Computed values

We ran DFT (PBEsol) on tetragonal NbP (space group I4₁md, No. 109) and found that its volume is 15.5 Å³ per atom.